Si2H6 on the Si-terminated tetragonal WSi2(112) surface at an initial Cl coverage of 8.0 atoms/nm², supercell area of 1.24 nm²
functional: rev-vdW-DF2
remark: the surface itself rearranges; the layer has a lower arrangement that the search missed; may include a further rebuilding of the surface
longest Si-H bond length within the adsorbate: 1.50 Å
Si-Si bond length within the adsorbate: 2.35 Å